Calculations on the MgHfPtPd (1 1 0) surface (F-43m, #216) (6.8 Å film) with HISS yield a work function of 4.2 eV. Calculations on the yttrium tetraboride (1 0 1) surface (P4/mbm, #127) (6.9 Å film) with r2SCAN yield a work function of 4.1 eV. When YB4 (phase not stated) is measured, the work function is 3.2 eV (1530 to 1890 K, Richardson value, powder cathode on Ta after conditioning, thermionic emission). With r2SCAN+SOC, we obtain for the IrPd$_2$Te$_6$ (10-10) surface (P-31m, #162) (12.3 Å film) a work function of 4.8 eV. With BEEF-vdW, we obtain for the Au$_4$CuGa$_2$ (1 1 0) surface (Pbam, #55) (10.9 Å film) a work function of 5.0 eV. With PBEsol, we obtain for the (110) surface of Ni5Ga4Al (P4/mmm) (6.1 Å film) a work function of 4.8 eV. Calculations on the La$_2$Zn$_2$In (1 0 0) surface (P4/mbm, #127) (10.8 Å film) with HSE06 yield a work function of 2.7 eV. With PBEsol, we obtain for a slab model of the (101) surface of Hf$_2$Ni$_2$Ga (about 12 Å thick (on the ordered crystal's own axes), with Pt for the outermost Ni) a work function of 3.8 eV. Calculations on the VRuAg$_2$ (1 0 1) surface (P4/nmm, #129) (8.6 Å film) with rev-vdW-DF2 yield a work function of 4.6 eV.